Simulation summary

[DFT (r2SCAN)] Cr2Fe3Sn3 (Pmmm): magnetic moment per atom = 1.53 μB per atom
[DFT (LDA)] Hf2MnCo3 (P6_3/mmc) (remark: not the ground state): magnetic moment per atom = 0.00 μB per atom
[DFT (PBEsol)] TiMnIrPt (Pmmm): magnetic moment per atom = 0.61 μB per atom
[DFT (PBEsol)] FeCo4In5 (P4/mmm), under uniaxial strain of +1.6% in the [110] direction, other dimensions fixed: magnetic moment per atom = 0.35 μB per atom